Simulation summary

* TlHgF3 [P63mc]: HSE06 theoretical bandgap 3.51 eV
* CsRbAgAu [F4̄3m]: r2SCAN theoretical bandgap 0.05 eV
* PbTaO4 [P2/c]: r2SCAN+rVV10 theoretical bandgap 0.09 eV
* PbSO₄ [Cmcm]: PBE theoretical bandgap 4.29 eV